Crystal, Symmetry, Method, Remark, Result, lab value
Li2Cu2O3, P-1, r2SCAN+U, the magnetic order is undecided, largest local moment 0.66 μ_B; μ_0M_s 0.00 T; E(lowest non-FM order) − E(FM) -25 meV per magnetic atom, -
Lu2RuO6, Pbca, r2SCAN meta-GGA, -, largest local moment 0.90 μ_B; μ_0M_s 0.00 T; E(lowest non-FM order) − E(FM) -12 meV per magnetic atom, -
RaMn2N2, Pnma, r2SCAN meta-GGA, -, largest local moment 3.38 μ_B; μ_0M_s 0.00 T; E(lowest non-FM order) − E(FM) -285 meV per magnetic atom, -
FeTaO4, I4_1/a, r2SCAN meta-GGA, -, largest local moment 3.74 μ_B; μ_0M_s 0.00 T; E(lowest non-FM order) − E(FM) -42 meV per magnetic atom, "FeTaO4 (P42/mnm): ordered moment 2.96 μB (for Fe, 77 K)"
TiCo3B, P4/mbm, r2SCAN meta-GGA, -, largest local moment 2.09 μ_B; μ_0M_s 0.73 T; spin polarization ratio at the Fermi energy (absolute value) 26 %; E(lowest non-FM order) − E(FM) 20 meV per magnetic atom, -
NiCoScF7, Pna21, r2SCAN+U, -, largest local moment 2.64 μ_B; μ_0M_s 0.00 T; E(lowest non-FM order) − E(FM) -9 meV per magnetic atom, -
Zn3AlCrN4, P2_1/c, r2SCAN meta-GGA, -, largest local moment 2.54 μ_B; μ_0M_s 0.00 T; E(lowest non-FM order) − E(FM) -4 meV per magnetic atom, -
FeSiO4, Cmcm, r2SCAN+U, -, largest local moment 3.34 μ_B; μ_0M_s 0.74 T; spin polarization ratio at the Fermi energy (absolute value) 93 %; E(lowest non-FM order) − E(FM) 7 meV per magnetic atom, -